When a Ga atom (bonded to 4 O; 3.82 Å from the defect) at an O vacancy holding one H (charge -1; as H on metal; the missing O was bonded to 1 In, 1 Ga and 1 Zn; nearest metals In at 1.7 Å, Ga at 1.8 Å, Zn at 2.1 Å, Zn at 2.8 Å and Ga at 3.1 Å) in amorphous InGaZnO4 (cooled at 3 K/ps) is calculated with r2SCAN (remark: not checked against measurements; a learned potential made the glass; metals trap two of the electrons, and in HSE06 such forms are almost never as stable as charge +1; without the cell's charged background, about 0.2 eV higher per unit of positive charge; with the core hole its sign may differ), the initial-state gallium 1s core-electron binding energy minus its mean value in the film without defects is 0.02 eV and the initial-state chemical shift of the Ga 1s XPS binding energy from the same atom's defect-free value is 0.05 eV.